DFT results

r2SCAN meta-GGA run on low-density a-InGaZnO4 (ρ = 5.53 g/cm³), O atom (bonded to 1 In and 2 Ga; 2.98 Å from the defect) at an O vacancy holding one H (charge +1; as H on metal; the missing O was bonded to 1 Ga and 2 Zn; nearest metals Ga at 1.7 Å, Zn at 2.0 Å, Ga at 3.0 Å, Zn at 3.1 Å and Ga at 3.7 Å) (remark: such values missed their lab check; a learned potential made the glass) finished: ¹⁷O quadrupole coupling C_Q (eQV_zz/h) = 5.04 MHz, electric field gradient asymmetry parameter = 0.76